{"formula": "trigonal Zr2Pd3NiAl2", "sg": "P3m1", "xc": "PBEsol", "density of states within about 0.2 eV of the Fermi energy [states/eV per atom]": 0.639, "isotropic shear modulus μ (Hill approximation) [GPa]": 56.02, "Young's modulus (Voigt–Reuss–Hill average) [GPa]": 150.6, "elastic modulus C11 [GPa]": 242.5, "elastic modulus C12 [GPa]": 131.5, "elastic modulus C13 [GPa]": 111.3}
{"formula": "Heusler-type Mn3Si(110) surface", "case": "film 7.9 angstroms in thickness", "xc": "PBEsol", "density of states within about 0.2 eV of the Fermi energy [states/eV per atom]": 1.116, "DOS spin polarization near EF [%]": 14.62, "maximum site-projected spin moment [μ_B]": 1.866}
{"formula": "V5Mo2", "case": "(100) thin film, film thickness ~9 Å, {332}-oriented with respect to the parent cubic axes, Nb in place of the outermost V", "xc": "PBEsol", "density of states within about 0.2 eV of the Fermi energy [states/eV per atom]": 0.943}
{"formula": "ZnInGa", "case": "(001) thin film, thickness t ≈ 12 Å (ordered-cell indices), Pb substitution at the outermost Ga sites", "xc": "r2SCAN", "density of states within about 0.2 eV of the Fermi energy [states/eV per atom]": 0.363}
{"formula": "rhombohedral WCo", "sg": "R-3m", "xc": "LDA", "density of states within about 0.2 eV of the Fermi energy [states/eV per atom]": 1.205, "average band velocity magnitude at EF [10⁵ m/s]": 3.903, "DOS spin polarization near EF [%]": -0.48, "maximum site-projected spin moment [μ_B]": 0.203}
{"formula": "Hf2InB2", "sg": "Cmmm", "xc": "PBEsol", "density of states within about 0.2 eV of the Fermi energy [states/eV per atom]": 0.299, "isotropic shear modulus μ (Hill approximation) [GPa]": 87.40, "Young's modulus (Voigt–Reuss–Hill average) [GPa]": 213.1, "VRH Poisson's ratio": 0.219, "polycrystalline longitudinal sound velocity [km s⁻¹]": 4.632, "isotropic aggregate VS [km s⁻¹]": 2.777}
{"formula": "monoclinic Zr8N2O(010) surface", "sg": "C2/m", "case": "film 11.5 angstroms in thickness", "xc": "LDA", "density of states within about 0.2 eV of the Fermi energy [states/eV per atom]": 0.798}
{"formula": "cubic TiPd2In(110) surface", "sg": "Fm-3m", "case": "film 11.2 angstroms in thickness", "xc": "r2SCAN", "density of states within about 0.2 eV of the Fermi energy [states/eV per atom]": 0.772}
{"formula": "tetragonal IrNi4(110) surface", "sg": "I4/m", "case": "film 11.9 angstroms in thickness", "xc": "LDA", "density of states within about 0.2 eV of the Fermi energy [states/eV per atom]": 1.897}
{"formula": "orthorhombic Ti6RuCu5(010) surface", "sg": "Cmm2", "case": "film 19.6 angstroms in thickness", "xc": "r2SCAN", "density of states within about 0.2 eV of the Fermi energy [states/eV per atom]": 0.749}
{"formula": "orthorhombic NiCu3(001) surface", "sg": "Pmmn", "case": "film 8.6 angstroms in thickness", "xc": "HSE06", "density of states within about 0.2 eV of the Fermi energy [states/eV per atom]": 0.258}
{"formula": "hexagonal Sc3GaO", "sg": "P6_3/mmc", "xc": "PBEsol", "density of states within about 0.2 eV of the Fermi energy [states/eV per atom]": 1.039, "isotropic shear modulus μ (Hill approximation) [GPa]": 65.26, "Young's modulus (Voigt–Reuss–Hill average) [GPa]": 160.1, "elastic modulus C11 [GPa]": 196.7, "elastic modulus C12 [GPa]": 50.27, "elastic modulus C13 [GPa]": 45.53}
{"formula": "CoGaGe", "sg": "F-43m", "xc": "HSE06", "density of states within about 0.2 eV of the Fermi energy [states/eV per atom]": 0.442, "average band velocity magnitude at EF [10⁵ m/s]": 8.661}
{"formula": "tetragonal SrHfPt(100) surface", "sg": "P4/nmm", "case": "film 7.0 angstroms in thickness", "xc": "LDA", "density of states within about 0.2 eV of the Fermi energy [states/eV per atom]": 1.236}
{"formula": "CuP4", "case": "(010) film, about 7 Å thick, with Sb for the outermost P", "xc": "PBEsol", "density of states within about 0.2 eV of the Fermi energy [states/eV per atom]": 0.398}
{"formula": "NiAs-type TiSe", "sg": "P63/mmc", "xc": "LDA", "density of states within about 0.2 eV of the Fermi energy [states/eV per atom]": 0.692, "average band velocity magnitude at EF [10⁵ m/s]": 2.428}
{"formula": "hexagonal Hf6VAs2(10-10) surface", "sg": "P-62m", "case": "film 19.1 angstroms in thickness", "xc": "PBEsol", "density of states within about 0.2 eV of the Fermi energy [states/eV per atom]": 0.886}
{"formula": "monoclinic Hf3S2SeTe3", "sg": "Cm", "case": "two-dimensional crystal, layer count 2", "xc": "r2SCAN+D3(BJ)-ATM", "density of states within about 0.2 eV of the Fermi energy [states/eV per atom]": 0.105}
{"formula": "tetragonal Y5Bi4Se(100) surface", "sg": "I4/m", "case": "film 9.7 angstroms in thickness", "xc": "HISS", "remark": "doubtful", "density of states within about 0.2 eV of the Fermi energy [states/eV per atom]": 0.349}
{"formula": "L12 TaRh3(111) surface", "sg": "Pm-3m", "case": "film 17.8 angstroms in thickness", "xc": "r2SCAN", "density of states within about 0.2 eV of the Fermi energy [states/eV per atom]": 0.700}
{"formula": "hexagonal Pt5Ni(10-10) surface", "sg": "P-62m", "case": "film 12.2 angstroms in thickness", "xc": "PBEsol", "density of states within about 0.2 eV of the Fermi energy [states/eV per atom]": 1.868, "DOS spin polarization near EF [%]": -12.62, "maximum site-projected spin moment [μ_B]": 0.672}
{"formula": "cubic AmP(110) surface", "sg": "Fm-3m", "case": "film 6.0 angstroms in thickness", "xc": "PBEsol+D4", "density of states within about 0.2 eV of the Fermi energy [states/eV per atom]": 1.387, "DOS spin polarization near EF [%]": 81.93, "maximum site-projected spin moment [μ_B]": 5.979}
{"formula": "V7Co", "sg": "I4/mmm", "case": "(100) surface, 6.2 Å film", "xc": "HSE12s", "density of states within about 0.2 eV of the Fermi energy [states/eV per atom]": 0.870}
{"formula": "monoclinic Y4CTe2(001) surface", "sg": "C2/m", "case": "film 14.6 angstroms in thickness", "xc": "BEEF-vdW", "density of states within about 0.2 eV of the Fermi energy [states/eV per atom]": 0.666}
{"formula": "La2Sc2Ge2N", "sg": "I4/mmm", "case": "(100) surface, 10.9 Å film", "xc": "PBEsol", "density of states within about 0.2 eV of the Fermi energy [states/eV per atom]": 0.754}
{"formula": "Nb2WTiO8", "sg": "Cmmm", "case": "(100) surface, 3.4 Å film", "xc": "PBEsol", "remark": "doubtful", "density of states within about 0.2 eV of the Fermi energy [states/eV per atom]": 0.639}
{"formula": "tetragonal CoNi2Al2(001) surface", "sg": "I4/mmm", "case": "film 14.4 angstroms in thickness", "xc": "mBEEF", "density of states within about 0.2 eV of the Fermi energy [states/eV per atom]": 0.590}
{"formula": "tetragonal Ta5Ru", "sg": "P4/mmm", "xc": "BLYP", "density of states within about 0.2 eV of the Fermi energy [states/eV per atom]": 0.732}
{"formula": "Zr3Mn2Zn", "sg": "P4/mmm", "xc": "r2SCAN", "density of states within about 0.2 eV of the Fermi energy [states/eV per atom]": 0.798}
{"formula": "tetragonal Ti3In(100) surface", "sg": "I4/mmm", "case": "film 8.0 angstroms in thickness", "xc": "PBEsol", "density of states within about 0.2 eV of the Fermi energy [states/eV per atom]": 1.225}
{"formula": "hexagonal Co(0001) surface", "sg": "P6/mmm", "case": "film 8.0 angstroms in thickness", "xc": "HISS", "remark": "doubtful: the cells may be in different spin or electronic states, so their differences needn't come from the stated change", "density of states within about 0.2 eV of the Fermi energy [states/eV per atom]": 0.162, "DOS spin polarization near EF [%]": 6.55, "maximum site-projected spin moment [μ_B]": 2.178}
{"formula": "tetragonal FeCo2Ni2(110) surface", "sg": "I4mm", "case": "film 3.5 angstroms in thickness", "xc": "HSE06", "density of states within about 0.2 eV of the Fermi energy [states/eV per atom]": 0.188, "DOS spin polarization near EF [%]": 13.62, "maximum site-projected spin moment [μ_B]": 3.358}